When interstitial C near the interface of nitrided SiO2 on 4H-SiC(11-20) (0.1 Å into the amorphous SiO2 from interface 2, bonded to 1 H + 1 N + 1 Si at charge +2, bonded to 1 O + 2 Si at charge -2) is calculated with HISS (remark: one site in one model; the defect moves or rebonds away from this site; the same calculation in HSE06 missed its lab check), the ε(+2/+1) − E_VBM, 4H-SiC is 0.42 eV and the ε(+1/0) − E_VBM, 4H-SiC is 0.46 eV.